DFT results

Q: What does LAK on r2SCAN geometries give for an In atom (bonded to 5 O; 3.60 Å from the defect) at an O vacancy holding one H (charge +1; as H on metal; the missing O was bonded to 2 In, 1 Ga and 1 Zn; nearest metals Ga at 1.8 Å, Zn at 2.0 Å, In at 2.5 Å, In at 3.1 Å and In at 3.7 Å) in InGaZnO4 in a low-density amorphous state at 5.24 g/cm³ (remark: such values missed their lab check, which had only other elements; a learned potential made the glass)?
A: The C_Q(¹¹⁵In) is -191 MHz.

Task: estimate the HSE06 on r2SCAN geometries result for an In atom (bonded to 4 O and 1 H; to 6 O without the defect; 1.74 Å from the defect) at interstitial H (charge -1; as H on metal; nearest metals Zn at 1.7 Å, In at 1.7 Å, Zn at 2.5 Å, In at 3.1 Å and In at 3.3 Å) in non-crystalline In–Ga–Zn oxide with [In]:[Ga]:[Zn] = 5:1:3 (remark: such values missed their lab check, which had only other elements; a learned potential made the glass; usually not the lowest form at this charge; the sign means little, as η is near 1).
Answer: C_Q(¹¹⁵In) 325 MHz

Q: What does HSE06 on r2SCAN geometries give for an In atom (bonded to 5 O; 3.60 Å from the defect) at an O vacancy (charge 0; the missing O was bonded to 3 In; nearest metals In at 1.6 Å, In at 2.0 Å, In at 2.3 Å, In at 3.6 Å and In at 3.6 Å) in amorphous indium zinc oxide with an atomic In:Zn ratio of 2:1 (remark: such values missed their lab check, which had only other elements; a learned potential made the glass; it may ionize in a larger cell; the sign means little, as η is near 1)?
A: The C_Q(¹¹⁵In) is 189 MHz.

Task: estimate the LAK on r2SCAN geometries result for an In atom (bonded to 5 O; to 6 O without the defect; 2.10 Å from the defect) at an O vacancy (charge +2; the missing O was bonded to 4 In; nearest metals In at 2.1 Å, In at 2.2 Å, In at 2.9 Å, In at 3.0 Å and In at 3.9 Å) in amorphous In2O3 (remark: such values missed their lab check, which had only other elements; a learned potential made the glass).
Answer: C_Q(¹¹⁵In) 218 MHz